First-principles data

Calculations on Cu2HfTe2Se [C2/m] with r2SCAN meta-GGA yield a shear modulus of 25.7 GPa, a Young's modulus of 65.5 GPa, a Poisson ratio of 0.27, a density of 7.42 g/cm³, a hydrostatic bulk modulus of 46.4 GPa and a universal anisotropy index of 0.40.
Calculations on BiCa2Pt2 [C2/c, No. 15] with r2SCAN meta-GGA yield a states at the Fermi level per eV per atom of its element (Ca 3d) of 0.23, a states at the Fermi level per eV per atom of its element (Pt 5d) of 0.32, a states at the Fermi level per eV per atom of its element (Bi 6s) of 0.019 and a states at the Fermi level per eV per atom of its element (Bi 6p) of 0.56.
Calculations on YAg3Ni4O12 [Im-3] with r2SCAN+U yield a formation energy of -1.08 eV per atom.
With r2SCAN+rVV10, we obtain for Ag2NaNp3S8 [R3m, No. 160] a nearest neighbours (Ag–S) of 2.55 Å, a nearest neighbours (Na–S) of 2.64 Å and a nearest neighbours (Np–S) of 2.67 Å.
Calculations on Ni3Pt [Cmcm, No. 63] with r2SCAN meta-GGA yield a sizes of spin moments (with spin-orbit coupling, Ni) of 0.87 μB, a sizes of spin moments (with spin-orbit coupling, Pt) of 0.41 μB and a net spin moment (with spin-orbit coupling) of 2.81 μB per formula unit.
With r2SCAN meta-GGA, we obtain for InMg2N [Cmcm, No. 63] a mean interband ε2 from 800 to 2500 nm of 17.
With r2SCAN meta-GGA, we obtain for Co5Y2Zn5 [Pmmm, No. 47] a states at the Fermi level of 0.51 per eV per atom.
With r2SCAN+rVV10, we obtain for C4H8N6O2 [P21/c] a formation energy of -0.42 eV per atom.